DFT-r2SCAN run on tetragonal LiZn₂ScSe₄ (I4̄2m), under 0.5 GPa finished: static εr = 8.8
DFT-PBEsol run on wurtzite BP (P6₃mc) finished: static εr = 9.4; vs lab value: BP (zincblende, F-43m): static permittivity = 11 (300 K)
DFT-PBEsol run on monoclinic NaAgGa₂S₂Te₂ (C2), constrained to the NaAgAl₂S₂Te₂ lattice (remark: doubtful) finished: static εr = 11.5
DFT-PBEsol run on orthorhombic InGaAlAs₃ (C222₁) (remark: doubtful) finished: static εr = 15.1
DFT-PBEsol run on rhombohedral K₃Na₃Sb₂AsH₃ (R3) (remark: doubtful) finished: static εr = 14.0
DFT-PBEsol run on cubic GaAsO₄ (F4̄3m) finished: static εr = 5.7
r²SCAN+D4 run on tetragonal CuPS₃ (P4₂/mnm), +1.2% uniaxial strain parallel to [001] finished: static εr = 8.6
DFT-PBEsol run on orthorhombic ordered Mg₀.₂Cd₀.₈Te (Imm2) (remark: doubtful) finished: static εr = 10.8